Computed values

Formula & Space group & System & Method & Remark & Result & observed \\
\hline
BiAg$_2$O$_3$ & Pc, no. 7 & - & r2SCAN+D3(BJ) & - & energy of formation -0.65 eV/atom & - \\
W$_2$GeSi$_3$ & Cmmm, no. 65 & Mo dopant on a W site (Mo$_{W}$) (next to 10 Si), on 1 of 8 sublattice sites & PBE & doubtful: it includes the strain energy of another functional's geometry & substitution energy -0.50 eV & - \\
ZrTiC2 & P4/mmm & - & PBE & - & lattice constant a 3.219 Å; lattice constant c 4.532 Å & - \\
Ni$_3$Fe$_2$ & C2/m, no. 12 & (100) surface, 7.2 Å slab & PBEsol & - & density of states within about 0.2 eV of the Fermi level 1.057 states/eV per atom; spin polarisation near the Fermi level -66.76 %; largest spin moment on one atom 2.879 μB & - \\
La$_2$O$_2$Te & I4/mmm, no. 139 & (101) surface, 3.9 Å slab & SevenNet-l3i5 (machine-learned potential) & - & surface energy 0.57 J/m2 & - \\
Zn$_2$BaAs$_2$ & Pnma, no. 62 & (010) surface, 4.2 Å slab & revPBE+D3(BJ) & - & ionization energy 3.67 eV & - \\
rock-salt TaC & Fm-3m & (110) surface, 6.3 Å film & PBEsol & - & surface energy 3.65 J/m2 & TaC (phase not stated): mean surface energy 1.29 J/m² (1373 K) \\
AlInS$_3$ & R$\bar{3}$, no. 148 & neutral vacant In site (Va$_{In}$), periodic cell with 30 atoms & WC & - & net spin moment of the cell 3 μB; largest spin moment on one atom 0.349 μB & - \\
Cd2Mn3O8 & P63mc & F substituting for O (next to 3 Mn), 1 in 16 & PBE+U & - & net spin moment of the cell 19 μB; largest spin moment on one atom 3.826 μB & - \\
InAs & Pa$\bar{3}$, no. 205 & (001) surface, 7.4 Å slab & r²SCAN & doubtful: the cells may differ in a second way, such as a distortion that only some of them made, so their differences needn't come from the stated change & electron affinity 3.95 eV & InAs (cubic, F-43m): electron affinity 4.9 eV \\
chalcopyrite CuAlS2 & I-42d & (110) surface, 9.4 Å film & PBE & - & mean distance to the nearest neighbour 2.251 Å; distance between the film's outermost nuclei 8.332 Å; shortest distance between two atoms 2.175 Å & - \\
ReMo$_3$S$_8$ & Pmm2, no. 25 & neutral vacant S site (Va$_{S}$) (site 4 of 4), relative to the pure elements, supercell of 24 atoms & SevenNet-l3i5 (machine-learned potential) & doubtful: it includes the strain energy of another functional's geometry & defect formation energy 2.11 eV & - \\
AlIn$_2$P$_2$Sb & Imm2, no. 44 & (100) surface, 6.3 Å slab & HSE06@PBE & - & ionization energy 5.25 eV & - \\
Nb3NiZn & I4mm & (110) surface, 7.0 Å film & PBE & - & mean distance to the nearest neighbour 2.650 Å; distance between the film's outermost nuclei 4.795 Å; shortest distance between two atoms 2.490 Å & - \\
Sn$_2$ZrGeO$_8$ & I$\bar{4}$, no. 82 & - & MACE-MPA-0+D3(BJ) (machine-learned potential) & doubtful: the cell and its end members may not have kept one structure & energy of mixing from Zr3GeO8 and Sn3GeO8 in the I-42m structure 13.45 meV/atom & - \\
BeGeAsP & Pm, no. 6 & - & rSCAN & - & density of states within about 0.4 eV of the Fermi level 0.041 states/eV per atom & - \\
Cd$_4$S$_3$Se & Amm2, no. 38 & - & MACE-MPA-0 (machine-learned potential) & - & volume 27.2 Å³/atom & - \\
IrTiO$_4$ & Cmmm, no. 65 & (010) surface, 6.5 Å slab & revPBE & - & density of states within about 0.2 eV of the Fermi level 0.621 states/eV per atom & - \\
NiPt$_2$Fe & Pmmm, no. 47 & (110) surface, 8.6 Å slab & PBEsol & - & net moment 1.09 μB/atom & - \\
Pd12InPb3 & Im-3m & - & r²SCAN & - & energy of mixing from Pd3In and Pd3Pb in the Pm-3m structure 3.759 meV/atom & - \\
Hf$_4$Se$_5$S$_3$ & - & 2D sheet & PBEsol & - & electron affinity 5.16 eV & - \\
ilmenite-type SnMgO$_3$ & - & (0001) surface, 4.6 Å slab & LDA & - & mean distance to the nearest neighbour 1.922 Å; distance between the film's outermost nuclei 3.129 Å; shortest distance between two atoms 1.890 Å & - \\
MoWSe$_2$Te$_2$ & P3m1, no. 156 & Sb dopant on a W site (Sb$_{W}$) (next to 6 Se), 16.7% Sb-doped & rVV10 & - & calculated gap between filled and empty levels 0.000 eV & - \\
PtPdSi2 & Pmn21 & (100) surface, 7.2 Å film & r²SCAN & - & work function 4.86 eV & - \\
Ru3Ga4 & C2/m & - & PBE & doubtful: it includes the strain energy of another functional's geometry & energy of formation -0.03 eV/atom & - \\
hcp Re & P6$_3$/mmc, no. 194 & (10$\bar{1}$1) surface, 10.5 Å slab & SevenNet-l3i5 (machine-learned potential) & - & surface energy 2.46 J/m2 & - \\
Fe$_3$Mn$_2$ & C2/m, no. 12 & (001) surface, 13.3 Å slab & PBEsol & - & work function 4.09 eV & - \\
IrO2 & Pa-3 & (001) surface, 9.7 Å film & r²SCAN & - & density of states within about 0.2 eV of the Fermi level 0.736 states/eV per atom & - \\
BP & P63/mmc & sheet, 2 layers & LDA & - & calculated band gap 0.29 eV & bulk BP (zinc blende, F-43m): band gap 2.0 eV \\
AlN & F-43m & - & PET-OMat-S (machine-learned potential) & - & shear modulus (Hill average) 125.4 GPa; Young's modulus (Hill average) 308.3 GPa; elastic constant C11 289.5 GPa; elastic constant C12 140.4 GPa; elastic constant C44 177.6 GPa; Poisson's ratio (Hill average) 0.230 & AlN (P63mc): shear modulus 126 GPa (ceramic, hot-pressed); AlN (hexagonal, P63mc): Poisson's ratio 0.25 (ceramic); AlN (phase not stated): Young's modulus 310 GPa (ceramic, liquid-phase sintered) \\
Ba3SrSi8 & R32 & - & PBE & - & calculated gap between filled and empty levels 0.024 eV & - \\
CdMgGe$_2$O$_6$ & R3, no. 146 & - & SevenNet-0+D3(BJ) (machine-learned potential) & - & volume 10.7 Å³/atom & - \\